DFT results

Calculations on the 2D heterostructure MoTeSe/MoₓW₁₋ₓSe₂ (x = 0.75) with r²SCAN+rVV10 yield a binding energy between the layers of 17.4 meV Å⁻², an interlayer separation of 3.52 Å and an interface dipole potential step of 0.0282 eV.
With r²SCAN+rVV10, we obtain for the 2D heterostructure PtSeTe/WSeTe a binding energy between the layers of 15.8 meV Å⁻², an interlayer separation of 3.91 Å and an interface dipole potential step of 0.125 eV.
Calculations on the 2D heterostructure PtSeTe/WTeS with r²SCAN+rVV10 yield a binding energy between the layers of 16.3 meV Å⁻², an interlayer separation of 3.52 Å and an interface dipole potential step of -0.157 eV.
With r²SCAN+rVV10, we obtain for the 2D heterostructure molybdenum diselenide/hafnium disulfide a binding energy between the layers of 15.5 meV Å⁻², an interlayer separation of 3.45 Å and an interface dipole potential step of -0.0502 eV.
With r²SCAN+rVV10, we obtain for the 2D heterostructure molybdenum ditelluride/hafnium trisulfide a binding energy between the layers of 17.5 meV Å⁻², an interlayer separation of 3.62 Å and an interface dipole potential step of -0.00590 eV.
Calculations on the 2D heterostructure germanium monohydride/SiH with r²SCAN+rVV10 yield a binding energy between the layers of 5.35 meV Å⁻², an interlayer separation of 1.96 Å and an interface dipole potential step of 0.0248 eV.
With r²SCAN+rVV10, we obtain for PtS2 on PdSe2 a binding energy between the layers of 15.2 meV Å⁻², an interlayer separation of 3.20 Å and an interface dipole potential step of 0.123 eV.
With r²SCAN+rVV10, we obtain for the 2D heterostructure mercuric iodide/hafnium nitride chloride a binding energy between the layers of 9.26 meV Å⁻², an interlayer separation of 3.51 Å and an interface dipole potential step of 0.0515 eV.